First-principles data

With HSE06, we obtain for the (100) surface of Ga3Al2P3Sb2 (Imm2) (6.1 Å film) a calculated band gap of 0.88 eV.

With r²SCAN, we obtain for Sc3CoRh2Pt6 (C2/m) (remark: doubtful) a V/N of 15.3 Å^3/atom.

With r²SCAN+rVV10, we obtain for the (10-10) surface of YPtNi (P-62m) (11.7 Å film) a near-Fermi-level density of states (DOS, window half-width ≈ 0.2 eV) of 0.662 states/eV per atom.

With r²SCAN+SOC, we obtain for Ga on the Zn site (site 1 of 2) in Ag$_6$SnZn$_6$ (C2/m) (1/12 substitution) a near-Fermi-level density of states (DOS, window half-width ≈ 0.4 eV) of 0.237 states/eV per atom.

With PBEsol, we obtain for Co2NiPd2Pt5Cu6 (P1) an E$_{form}$ of -0.01 eV/atom.

Calculations on NaCl-type gadolinium monobismuthide(0 0 1) (film 12.6 angstroms in thickness) with r²SCAN yield a calculated band gap of 0.00 eV.

Calculations on TiCrMnAl (F-43m) with r²SCAN (remark: doubtful) yield a near-Fermi-level density of states (DOS, window half-width ≈ 0.2 eV) of 0.670 states/eV per atom, a mean Fermi velocity ⟨v$_F$⟩ of 2.723 10⁵ m/s, a spin polarization P close to the Fermi level of -87.27 % and a maximum local spin moment of 2.580 μB.

With r²SCAN, we obtain for Sc on the Hf site in Fe$_4$HfMo (F-43m) (1/4 substitution) an a-axis lattice constant of 6.914 Å, a doped-site bond distance d$_{avg}$, averaged over the 16 nearest neighbours of 2.900 Å and a volume change per atom of -0.220 %.

Calculations on Br on the Se site in CdS$_4$SeZn$_4$ (I-4m2) (1/5 substitution) with optPBE-vdW (remark: doubtful: it includes the strain energy of another functional's geometry) yield a substitution energy of 0.85 eV.

Calculations on Pt$_3$Zn$_2$ (R-3m) with r²SCAN yield a near-Fermi-level density of states (DOS, window half-width ≈ 0.2 eV) of 0.479 states/eV per atom.

With r²SCAN, we obtain for Zn on the Ni site (site 1 of 2) in La-438 (La$_4$Ni$_3$O$_8$) (I4/mmm) (1/6 substitution) an a-axis lattice constant of 3.984 Å, a c-axis lattice parameter of 26.06 Å, a doped-site bond distance d$_{avg}$, averaged over the 4 nearest neighbours of 1.997 Å and a volume change per atom of 1.758 %.

Calculations on Pt on the Cu site (next to 2 Cu) in Cu$_3$La$_3$Ni (P-1) (1/12 substitution) with HSE06 yield a near-Fermi-level density of states (DOS, window half-width ≈ 0.4 eV) of 0.570 states/eV per atom.

Calculations on InTeZr(1 0 0) (I4/mmm) (film 6.0 angstroms in thickness) with GAM yield a work function φ of 4.02 eV.

Calculations on Pd on the Cr site (6-fold site) in C14 Cr$_2$Ti (1/24 substitution) with HSE06 yield a substitution energy of -1.14 eV.

With r²SCAN, we obtain for Ga$_3$Ir$_2$Mg$_3$Rh(10-10) (P-62m) (film 18.8 angstroms in thickness) a calculated band gap of 0.00 eV.

With r²SCAN, we obtain for CuPd$_8$(1 1 0) (I4/mmm) (film 5.8 angstroms in thickness) a work function φ of 5.07 eV.

With CAM-B3LYP, we obtain for LiNbFeSn (F-43m) a calculated largest eigenvalue gap in the neighborhood of the Fermi level of 3.650 eV and a calculated energy gap between occupied and unoccupied states of 3.650 eV.

Calculations on CdGa$_2$O$_6$Sn (C2/c) with HSE06 yield a calculated largest eigenvalue gap in the neighborhood of the Fermi level of 3.306 eV and a calculated energy gap between occupied and unoccupied states of 3.306 eV.

With PET-OMAD-S (machine-learned potential), we obtain for AgAlHfPd (F-43m) a V/N of 16.6 Å^3/atom.

Calculations on SSeTeZn$_3$(1 0 0) (Imm2) (film 8.1 angstroms in thickness) with LDA yield an electron affinity (EA) of 4.08 eV.

With r²SCAN, we obtain for Ge on the Ir site in L10 IrV (1/16 substitution) a substitution energy of 0.33 eV.

Calculations on Se on the Te site (site 3 of 4) in Bi$_4$GeTe$_7$ (P-3m1) (1/21 substitution) with r²SCAN+rVV10 yield a substitution energy of -0.18 eV.

Calculations on AgCa$_5$Pd$_4$(1 0 1) (P4/mmm) (film 3.4 angstroms in thickness) with PET-OMat-S (machine-learned potential) yield a surface energy σ of 0.83 J/m2.

Calculations on Fr$_2$Te$_3$Zn$_2$ (C2/m) with r²SCAN+D3(BJ) yield an E$_{form}$ of -0.82 eV/atom.

Calculations on BiCuS$_2$(1 0 0) (Fdd2) (film 3.8 angstroms in thickness) with r²SCAN yield a calculated band gap of 1.41 eV. In experiments on bulk BiCuS2 (Pnma), the band gap is 1.65 eV (approximate value).

Calculations on AlCuW(0001) (P3$_1$12) (film 8.5 angstroms in thickness) with PBEsol yield a near-Fermi-level density of states (DOS, window half-width ≈ 0.2 eV) of 0.707 states/eV per atom.

Calculations on Ba$_3$CoCu$_2$La$_6$ (P-31m) with AM05 yield a near-Fermi-level density of states (DOS, window half-width ≈ 0.4 eV) of 1.541 states/eV per atom.

Calculations on a neutral Sc vacancy (site 4 of 4) in GaN$_8$Sc$_7$ (C2/m) (32-atom supercell) with PBEsol (remark: doubtful) yield a total spin moment per cell of 0.245 μB and a maximum local spin moment of 0.043 μB.

Calculations on HfMoSi$_4$ (P4/mmm) with rev-vdW-DF2 yield a near-Fermi-level density of states (DOS, window half-width ≈ 0.4 eV) of 0.285 states/eV per atom.

With PET-OMat-S (machine-learned potential), we obtain for a neutral Fe-on-Pt antisite (next to 8 Fe and 4 Pt) in Fe5Pt3 (Cmmm) (32-atom cell, Pt-rich) a formation energy E$_f$ of 0.83 eV.

Calculations on an isolated sheet of SSb$_2$Te$_2$ (R-3m) (1L nanosheet) with r²SCAN+rVV10 yield a cleavage energy of 0.31 J/m2.

With PBEsol, we obtain for Cd substituting for Ag in La4Au3Ag (Pm) (1 in 4) a substitution energy of 0.12 eV.